DFT results

When VO(PO4) (phase not stated) is measured, the formation enthalpy is -2.4556 eV/atom (298 K). We ran DFT (r2SCAN) on VO(PO4) in C2 and found that its E_form is -2.42 eV atom⁻¹.
We ran HSEsol on MgTe3 in P21/m and found that its E_form is -0.41 eV atom⁻¹.
When AgBiTi2O6 in R3, no. 146 is calculated with DFT (r2SCAN), the E_form is -2.32 eV atom⁻¹.
In the lab, Ta2N (phase not stated) shows a formation enthalpy of -65 kcal/mol, or -0.94 eV/atom (298 K). When Ta2N in Pnnm, no. 58 is calculated with DFT (r2SCAN), the E_form is -1.00 eV atom⁻¹.
We ran r2SCAN0 on Rb3Ba2W2O8(AsO4) in P1, no. 1 and found that its E_form is -2.43 eV atom⁻¹.
We ran DFT (r2SCAN) on MnAg3 in Pm-3m and found that its E_form is 0.06 eV atom⁻¹.
We ran DFT (r2SCAN) on CaNiPb3 in Pm-3m, no. 221 and found that its E_form is -0.08 eV atom⁻¹.
When Mg6Pd3Sn in P4/mmm is calculated with DFT (PBEsol), the E_form is -0.45 eV atom⁻¹.
When Al17P6 in P-4m2, no. 115 is calculated with DFT (r2SCAN), the E_form is -0.31 eV atom⁻¹.
We ran DFT (r2SCAN) on BaMo6O12 in R-3 and found that its E_form is -2.16 eV atom⁻¹.
We ran DFT (r2SCAN) on SrLa2Si6ON10 in P4bm and found that its E_form is -1.59 eV atom⁻¹.
We ran DFT (r2SCAN) on W3NiB3 in Cmcm, no. 63 and found that its E_form is -0.44 eV atom⁻¹.
We ran r2SCAN+U on Mn2Ti3GeO12 in Cmmm, no. 65 and found that its E_form is -2.57 eV atom⁻¹.
We ran DFT (r2SCAN) on Ca2SnO4 in Pmc21 and found that its E_form is -2.68 eV atom⁻¹.
We ran DFT (r2SCAN) on BaBi4Ti2Sn2O15 in Cmc2_1, no. 36 and found that its E_form is -2.10 eV atom⁻¹.
We ran optB88-vdW on NiBi2 in Fm-3m, no. 225 and found that its E_form is 0.05 eV atom⁻¹.